formula & system & method & remark & Hf 4f7/2 CLS relative to the substrate component [eV] & initial-state part of BE(Hf 4f7/2) − BE(substrate Hf 4f7/2) [eV] & screening component of the substrate-referenced hafnium 4f7/2 binding-energy shift [eV] \\
\hline
bare m-HfO$_2$($\bar{1}$11) surface & Hf atom (bonded to 3 N and 5 C, and to 2 O of the surface) of intact adsorbed HfCp(NMe2)3, coverage 0.76 per nm² & r²SCAN ΔSCF on r²SCAN+rVV10 geometries & its lab check passed, but had no case like this; less sure for a transition metal in a compound & -0.40 & -0.17 & -0.23 \\